{"formula": "(3NH2 + NH3)/GaN(0001) with one adsorbate on each top-layer Ga", "case": "surface N atom (bonded to 3 H and Ga; donating 2 H bonds to N, donating an H bond to O; 0.1 Å below the adsorbate-free surface's top heavy atom) beside reacted hexafluoroacetylacetone (enol) (split into C5HF6O2 (with no bond to the surface) and H (on N)), coverage 0.95 per nm²", "xc": "r²SCAN ΔSCF on r²SCAN+rVV10 geometries", "remark": "its lab check passed, but had no case like this; the slab has an unscreened polarization field; other products may be lower", "final-state (screening) contribution to the N 1s binding energy shift from the substrate line [eV]": 1.48}